Formula & Case & Functional & Remark & Imaginary-mode wavenumber with the rest of the host held rigid [cm-1] & Distance of the departing oxygen atom from the attacked yttrium atom [Å] & d(Y–H) between the attacked atom and the attacking atom from the molecule [Å] & Distance between the attacking H of the molecule and the transferred H [Å] & Distance d(O–H) between the leaving and transferred atoms [Å] \\
\hline
amorphous phase of Y$_{2}$O$_{3}$ & reaction Y-O + H2 → Y-H + H-O of one molecule with one Y-O bond, in the transition state of attack at Y bonded to 6 O, leaving O bonded to 3 Y at 104° and 151° to the reacting bond, a single 2.29 Å bond selected for low TS energy & r²SCAN+rVV10 & a learned potential made the glass; the attacked bond doesn't fully break & 287 & 2.42 & 2.47 & 0.87 & 1.44 \\